Crystal	Symmetry	System	Theory	Remark	Result
GaTaO4	F-43m	-	DFT-LDA	doubtful: it includes the strain energy of another functional's geometry	heat of formation -2.59 eV per atom
rhombohedral BeCd4Te5	R3m, no. 160	ε_[0001] = -1%, uniaxial	MACE-MPA-0 (machine-learned potential)	-	atomic volume 33.6 Å³/atom
B4PAsSb2	Pmm2	-	DFT (PBEsol)	-	aggregate shear-wave velocity VS 4.435 km s⁻¹; elastic-constant Debye temperature TD 588.6 K
tetragonal AgPdY2	P4/mmm, no. 123	biaxial ε∥ = -2%, (110) plane	r2SCAN+SOC	-	atomic volume 22.2 Å³/atom